Simulation summary

At the HLE16 level, carbon disulphide (CS$_{2}$) in P4$_{2}$/mnm (remark: doubtful) shows an electron effective mass m* of 2.38 m0.
According to r2SCAN, sulphur (S) in P3$_{2}$21 (ε$_{biax}$ = +4.5% in the (11$\bar{2}$0) plane) (remark: doubtful) has an electron effective mass m* of 0.69 m0.